Simulation summary

According to HSE06 ΔSCF on r²SCAN+rVV10 geometries, a Cl atom (bonded to Al; accepting 2 H bonds from N) of intact adsorbed AlMe2Cl on amorphous Si3N4 with 4.3 NH2 and 4.3 NH per nm² (coverage 0.86 per nm²) (remark: its lab check passed, but had no case like this; one small patch, and a learned potential made the glass; the surface is metastable, as it has a lower form) has a core-level Cl 2p3/2 binding energy (from the vacuum level of the adsorbate-free surface, calibrated to one measured line) of 202.70 eV.
According to ωB97M-V//ωB97X-D3(BJ), dissociative ionization of gaseous GeH₂I₂ into GeH₂I + I⁺ + 2 e⁻ by electron impact (remark: not checked against measurements) has a thermochemical threshold energy at 0 K of 12.94 eV.
At the HSE06 level, V_O defect in the interface region of a-Al₂O₃ on a-InGa₃Zn₂O₈ (5.0 Å into the amorphous InGa3Zn2O8 from interface 2, at a site bonded to 2 Ga + 2 Zn, Fermi level at the VBM of amorphous InGa3Zn2O8, against O2 molecules) (remark: one site in one model; not converged with the cell's size; a lower structure may be missing; not checked against measurements) shows a formation energy (charge +2) of -2.06 eV.
At the transition-state theory on ωB97M-V//r²SCAN+rVV10 level, the reaction O-ZnEt* + H2O → O-Zn(OH)* + C2H6 (co-reactant's ligand exchange; following O-H* + ZnEt2 → O-ZnEt* + C2H6; the grafted Zn is bonded to one O and two OH of the surface) on OH-terminated β-Ga₂O₃(010) with 5.8 terminal OH/nm² plus 5.8 bridging OH/nm² (1.37 nm² cell) (remark: r2SCAN+rVV10 missed its lab check on barriers; the barrier may be largely the molecule's release from another site) shows a log10 of the rate of crossing the barrier in s⁻¹ (from the gas at 1 Torr, per free site, 100 °C) of 3.4, a log10 of the rate of crossing the barrier in s⁻¹ (from the gas at 1 Torr, per free site, 200 °C) of 2.9, a log10 of the rate of crossing the barrier in s⁻¹ (from the gas at 1 Torr, per free site, 300 °C) of 2.7, a log10 of the rate of crossing the barrier in s⁻¹ (from the gas at 1 Torr, per free site, 400 °C) of 2.5, a log10 of the rate constant of crossing the barrier in s⁻¹ (from the adsorbed state, 100 °C) of 5.6 and a log10 of the rate constant of crossing the barrier in s⁻¹ (from the adsorbed state, 200 °C) of 7.1.
At the ωB97X-D3(BJ) level, gaseous Hf(OSiF(OSiH3)2)I3 shows a dipole moment of 1.39 D.
At the r2SCAN level, H interstitial in amorphous Ga-Zn-O (Ga:Zn = 1:2) (charge +1, as a hydroxyl whose O is bonded to Zn at 1.87 Å, Zn at 1.93 Å, with the next O 1.85 Å from H) (remark: a learned potential made the glass; this method's wavenumbers just missed their lab check) shows a harmonic O-H stretch wavenumber of 3572 cm-1, a O-H bond length of 0.972 Å and a Bader charge of H of 0.62 e.
According to a collision-limit estimate on ωB97M(2)//PBE0-D3(BJ), the gas-phase reaction BiH2(tBu) → BiH2 + tBu (remark: not checked against measurements) has a log10 of an upper bound on the high-pressure rate constant in s⁻¹ (200 °C) of -1.0, a log10 of an upper bound on the high-pressure rate constant in s⁻¹ (300 °C) of 2.4 and a log10 of an upper bound on the high-pressure rate constant in s⁻¹ (400 °C) of 4.8.
According to HSE06, H in an interstitial position paired with H in an interstitial position in monoclinic ordered Hf₀.₅Zr₀.₅O₂ (Pc, monoclinic) (polar orthorhombic phase, Hf and Zr in alternate (001) planes, charge -1, spin 1/2, about C1 symmetry, nucleus: H with 1 H at 0.82 Å, 1 Hf at 2.18 Å and 2 Zr at 2.22 to 2.48 Å, part of the defect, 2.63 Å from the atom with the most spin) (remark: this charge is never the stable one) has an isotropic ¹H hyperfine coupling a of 84.3 MHz, an axial ¹H hyperfine coupling b (A∥ = a + 2b) of 10.0 MHz, a net spin on the atom (in its Voronoi cell) of 0.141 electrons, a net s spin on the atom (in its PAW sphere) of 0.021 electrons and a net p spin on the atom (in its PAW sphere) of 0.006 electrons.
At the r²SCAN+rVV10//rev-vdW-DF2 level, SiI₃* dissociation to SiI₂* + I* on the NiSi(111) surface exposing both Ni and Si (remark: not checked against measurements; the surface itself rearranges; a bond is so stretched that an adsorbate may be little more than its pieces) shows a reaction energy (each species adsorbed separately) of -1.11 eV.
At the r²SCAN+rVV10 level, the reaction SnH2* → Sn* + H2(g) (elimination from an adsorbed fragment; the group's H leaves with one of its own H atoms) bridging neighbouring atoms of two dimers in one row (Ge and Ge) on otherwise H-covered Si(001)-2×1, with its top layer of Ge (2.36 nm² cell) (remark: not checked against measurements) shows an activation barrier of 1.55 eV and a reverse barrier (from the adsorbed products) of 1.11 eV.
At the transition-state theory with Eckart tunneling on PBE0-D3(BJ)//ωB97X-D3(BJ) level, the abstraction SiH₃Cl(g) + H(g) → SiH₃(g) + HCl(g) (remark: a lower saddle may exist) shows a log10 of the rate constant in cm³ molecule⁻¹ s⁻¹ (100 °C, high-pressure limit) of -19.4, a log10 of the rate constant in cm³ molecule⁻¹ s⁻¹ (200 °C, high-pressure limit) of -17.5, a log10 of the rate constant in cm³ molecule⁻¹ s⁻¹ (300 °C, high-pressure limit) of -16.2 and a log10 of the rate constant in cm³ molecule⁻¹ s⁻¹ (400 °C, high-pressure limit) of -15.2.
At the r²SCAN+rVV10 level, initially bare Al(111), after adsorbing 3.6 S per nm² (0.83 nm² cell) (remark: from a provisional projection) shows a mean ICOHP of the intact back bonds to Al before the modification (surface Al bonded to 1 S of the added atoms) of -1.97 eV and a mean ICOHP of the intact back bonds to Al after the modification (surface Al bonded to 1 S of the added atoms) of -1.75 eV.